PBEsol run on SnSiO4 in Cmmm, neutral vacant O site (3-fold site), 24-site supercell, all Δμ = 0 relative to the elemental phases finished: defect formation energy = 3.9 eV
SevenNet-0 (machine-learned potential) run on TiNbO4 (titanium niobium oxide) in Cmmm, neutral vacant Ti site, 24-site supercell, all Δμ = 0 relative to the elemental phases finished: defect formation energy = 4.8 eV
MACE-MPA-0 (machine-learned potential) run on Zn3S2Se in R3m, neutral vacant Se site, 24-site supercell, all Δμ = 0 relative to the elemental phases finished: defect formation energy = 3.5 eV
MACE-MPA-0 (machine-learned potential) run on intermetallic TaNbAl6 in P4/mmm, neutral vacant Nb site, 32-site supercell, all Δμ = 0 relative to the elemental phases finished: defect formation energy = 2.9 eV
PET-MAD-S 1.6 (machine-learned potential) run on ZrTi3Si8 (zirconium titanium silicide) in Cm, neutral antisite Si on the Ti sublattice (site 1 of 2), 24-site supercell, all Δμ = 0 relative to the elemental phases finished: defect formation energy = 4.4 eV
LDA run on SnBiSbSe4 in R3m, neutral Se-on-Sn antisite, 28-atom cell, from the pure elements finished: defect formation energy = 1.6 eV
AM05 run on Ta2Nb3P5 (tantalum niobium phosphide) in P-6m2, neutral vacant P site (site 2 of 3), 30-site supercell, all Δμ = 0 relative to the elemental phases (remark: doubtful: it includes the strain energy of another functional's geometry) finished: defect formation energy = 4.3 eV
PBE run on SnGe2Si7 in Cm, neutral vacant Ge site (next to 4 Si), 30-site supercell, all Δμ = 0 relative to the elemental phases finished: defect formation energy = 3.1 eV
LDA run on AlIn2P2Sb in P-3m1, neutral vacant In site, 24-site supercell, all Δμ = 0 relative to the elemental phases finished: defect formation energy = 0.9 eV
PBEsol run on zincblende BP, neutral antisite B on the P sublattice, 54-atom simulation cell, P-rich chemical potentials (remark: doubtful) finished: defect formation energy = 4.1 eV
PBE+D3(BJ) run on Pt2Hf2S7Se in P1, neutral vacant S site (site 3 of 7), 24-site supercell, all Δμ = 0 relative to the elemental phases finished: defect formation energy = 1.9 eV
PBEsol run on WMoN2 (tungsten molybdenum nitride) in P3m1, neutral C interstitial, 32-site supercell, all Δμ = 0 relative to the elemental phases finished: defect formation energy = 7.5 eV
rev-vdW-DF2 run on GeBi2Sb2Te7 in P-3m1, neutral Te interstitial, 36-site supercell, all Δμ = 0 relative to the elemental phases (remark: doubtful) finished: defect formation energy = 1.9 eV
r²SCAN+D3(BJ)-ATM run on TiMo6 in P-1, neutral C interstitial, 28-atom cell, Ti-rich (remark: doubtful: it includes the strain energy of another functional's geometry) finished: defect formation energy = 0.6 eV
PBEsol run on Hf2GaSb3 (hafnium gallium antimonide) in P-4m2, neutral antisite Sb on the Hf sublattice, 24-site supercell, all Δμ = 0 relative to the elemental phases finished: defect formation energy = 3.1 eV
PET-OMat-S+D3(BJ) (machine-learned potential) run on Ag2NaSbS4 in I-42m, neutral vacant Na site, 32-site supercell, all Δμ = 0 relative to the elemental phases (remark: doubtful: it relaxed to a cell whose proportions differ from the given one's by over 8%) finished: defect formation energy = 2.8 eV
RPBE run on GaGeTe, neutral antisite Ge on the Te sublattice in a sheet, 24-site supercell, all Δμ = 0 relative to the elemental phases (remark: doubtful: it includes the strain energy of another functional's geometry) finished: defect formation energy = 1.7 eV
PBEsol run on RuMoSr2Ba2O8 in Amm2, neutral vacant O site (site 2 of 5), 28-site supercell, all Δμ = 0 relative to the elemental phases (remark: doubtful: it includes the strain energy of another functional's geometry) finished: defect formation energy = 5.7 eV
PET-OMat-S (machine-learned potential) run on BaSi6N8O in Imm2, neutral Si vacancy (next to 3 N and 1 O), 32-atom cell, from the pure elements finished: defect formation energy = 11.1 eV
rev-vdW-DF2 run on Mo2SeTe3 in P3m1, neutral vacant Te site (site 2 of 3), 24-site supercell, all Δμ = 0 relative to the elemental phases finished: defect formation energy = 2.8 eV
PBE run on Ti3WSi3Ge in Pm, neutral vacant Si site (next to 4 Ge, 2 Si, 4 Ti and 2 W), 32-site supercell, all Δμ = 0 relative to the elemental phases finished: defect formation energy = 2.4 eV
PET-OMat-S (machine-learned potential) run on LaB4C2 in P4/mmm, neutral antisite B on the C sublattice, 28-site supercell, all Δμ = 0 relative to the elemental phases finished: defect formation energy = -2.2 eV
r²SCAN run on GeSi3 in R3, neutral Si vacancy (site 3 of 5), 24-atom cell, Si-rich (remark: doubtful: it includes the strain energy of another functional's geometry) finished: defect formation energy = 4.1 eV
MACE-MPA-0 (machine-learned potential) run on TaWMo2S8 (tantalum tungsten molybdenum sulfide) in Pmm2, neutral antisite W on the S sublattice (next to 1 Mo and 2 W), 24-site supercell, all Δμ = 0 relative to the elemental phases (remark: doubtful: it includes the strain energy of another functional's geometry) finished: defect formation energy = 5.0 eV
PET-OMat-S (machine-learned potential) run on TiNbB4 in P-3m1, neutral B vacancy, 54-atom cell, from the pure elements finished: defect formation energy = 1.9 eV
vdW-DF2 run on WNbSe2Te2 in P3m1, neutral Te vacancy (next to 3 Nb), 24-atom cell, from the pure elements (remark: doubtful: it includes the strain energy of another functional's geometry) finished: defect formation energy = 0.3 eV
SevenNet-0 (machine-learned potential) run on SiGe in P1, neutral Ge vacancy (site 1 of 6), 24-atom cell, Si-rich (remark: doubtful: the cell, or its vacuum, may be too small for this result) finished: defect formation energy = 2.3 eV
PBEsol run on Ga5As3Sb2 in Cm, neutral antisite Ga on the Sb sublattice (site 2 of 2), 30-site supercell, all Δμ = 0 relative to the elemental phases (remark: doubtful: it includes the strain energy of another functional's geometry) finished: defect formation energy = 1.2 eV
PBEsol+D3(BJ) run on rhombohedral Sb2Se3 in R-3m, neutral Li interstitial, 35-atom cell, Se-rich (remark: doubtful: it includes the strain energy of another functional's geometry) finished: defect formation energy = -1.1 eV
PBEsol run on HfZrTiN3 in Imm2, neutral N vacancy (site 3 of 3), 30-atom cell, from the pure elements finished: defect formation energy = 3.3 eV
SevenNet-l3i5 (machine-learned potential) run on NbW2MoS8 (niobium tungsten molybdenum sulfide) in P-6m2, neutral vacant W site, 36-site supercell, all Δμ = 0 relative to the elemental phases (remark: doubtful: it includes the strain energy of another functional's geometry) finished: defect formation energy = 4.6 eV
r²SCAN run on Cu in Fm-3m, neutral C interstitial, 27-atom cell, from the pure elements (remark: doubtful) finished: defect formation energy = 2.8 eV